CdSnTe2 in #65, shear strain of +3% between the [010] and [001] directions by PBE → strain energy 1.329 meV per atom, shearing stress 0.461 GPa
Sr2PdO3 in Immm, -0.75% biaxial strain in the (100) plane by MACE-MPA-0 (machine-learned potential) → strain energy 1.387 meV per atom, avg. in-plane stress (+ = tension) -1.913 GPa
Li6AsO5Cl in #216, +2.25% equibiaxial strain in (001) by PBEsol → strain energy 2.947 meV per atom, avg. in-plane stress (+ = tension) 2.075 GPa
Pt8GeSi7 in #8, -0.5% equibiaxial strain in (010) by PET-OMAD-S (machine-learned potential) → strain energy 0.495 meV per atom, avg. in-plane stress (+ = tension) -1.033 GPa
Ga4NPAs2 in I-4, +2% biaxial strain in the (001) plane by GFN1-xTB (tight binding) → strain energy 4.920 meV per atom, avg. in-plane stress (+ = tension) 1.900 GPa
TiW in #65, +1.2% strain applied along the [001] axis by PET-MAD-S 1.6 (machine-learned potential) → strain energy 1.176 meV per atom, uniaxial stress σ (positive in tension) 1.856 GPa
ScGaN2 in #166, -1% equibiaxial strain in (0001) by PET-OMat-S (machine-learned potential) → strain energy 3.061 meV per atom, avg. in-plane stress (+ = tension) -4.654 GPa
Sb2Te3, 2D sheet, +1.5% in-plane biaxial strain by PBE → strain energy 3.347 meV per atom, mean in-plane stress (σ_xx + σ_yy)/2 (negative in compression) 1.067 N/m